Computed values

ωB97M-V/SMD//B3LYP-D4 with no outer waters gives aqueous [Ir(C2H3N3)(H2O)5]³⁺ (octahedral, singlet, ligand bound by 1 ring N, protonated at ring N; ligand, in any protonation state: 1,2,4-triazole) a Wiberg bond index between Ir and the ring N of the ligand of 0.53, a minimum Ir–water Wiberg bond order of 0.32 and a largest Ir–O(water) Wiberg bond index of 0.40.